First-principles data

| Crystal | System | Theory | Remark | Initial-state ΔBE(O 1s) due to the defect (single atom, higher ΔBE of 2 site types 3.1 Å from defect center) [eV] | Defect-induced O 1s BE shift in the initial-state approximation (one atom, 3.2 Å from the defect center) [eV] | Mean initial-state Si 2p core-level shift (CLS) in binding energy due to the defect for 2 atoms at 3.2 Å from its centre [eV] | Initial-state Si 2p BE shift due to the defect for the atom with the lower of 2 distinct values 3.4 Å from its center [eV] | Initial-state ΔBE(Si 2p) due to the defect (single atom, higher ΔBE of 2 site types 3.4 Å from defect center) [eV] | Mean initial-state O 1s core-level shift (CLS) in binding energy due to the defect for 2 atoms at 3.6 Å from its centre [eV] |
|---|---|---|---|---|---|---|---|---|---|
| SiO₂ layer on the (111) surface of silicon | interstitial H (charge -1; 2.4 Å into the amorphous SiO2 from the interface; nearest its centre are H at 0.0 Å, H at 0.7 Å and O at 2.4 Å) in a stack | PBEsol on HSE06 geometries | atoms' shifts narrowly missed their lab check; one small model of the interface; a bond of the stack has broken | -0.18 | -0.30 | -0.21 | -1.06 | -0.27 | -0.21 |